Calculated properties

tetragonal Y$_{2}$Pd$_{3}$AgSi$_{4}$ (space group P$\bar{4}$m2, #115) by r2SCAN => unscreened plasma energy of the conduction electrons 5.26 eV, smallest eigenvalue of the unscreened plasma frequency tensor 4.28 eV, lowest volume plasmon energy E$_{p}$ 16.43 eV, localised surface plasmon Q factor (−ε$_{1}$/ε$_{2}$) for 633 nm light 0.09, total solar absorptance of an opaque surface 42 %, visible light transmittance of a 10 nm film 34 %